Simulation summary

Calculations on tungsten triselenide in P4/ncc with PBE+D3(BJ) yield a volume of 28 Å³ per atom.
With r2SCAN+D3(BJ), we obtain for Nb1 Se3 Te1 W1 in P3m1 (+2% axial strain in the [11̄00] direction) a density of states within about 0.2 eV of the Fermi energy of 0.522 states/eV per atom, an elastic strain energy of 3.953 meV atom⁻¹ and a longitudinal stress in uniaxial tension (+) or compression (−) of 2.899 GPa.
Calculations on Hf2 Ir1 O8 Ta1 in Cmm2 with r²SCAN yield an electron effective mass of 0.65 m0.
Calculations on a free-standing 2D crystal of Hf1 S2 Se2 Sn1 (uniaxially strained in-plane by -1.5%, normal to a shortest lattice vector) with PBE yield an elastic strain energy of 1.697 meV atom⁻¹ and a uniaxial stress as force per unit width (positive for tension) of -0.834 N/m.